In2GaSb3 (I-4m2); PET-OMAD-S (machine-learned potential); volume: 32.5 Å³ per atom